Task: estimate the GW (G0W0@PBE) result for ordered In₀.₅Al₀.₅Sb [#160] ([112̄0], [0001] shear strain component = +6.75%).
Answer: calculated band gap 0.4 eV

Q: What does HSE06@PBE give for Lu₂GaAlO₆ [#12]?
A: The calculated band gap is 5.5 eV.

Task: estimate the r²SCAN result for In₂GaAlN₄ [#6] (ε_[010] = +2%, uniaxial).
Answer: calculated band gap 1.0 eV

Task: estimate the HSE06 result for MgSb₂TiS₆ [#146].
Answer: calculated band gap 1.3 eV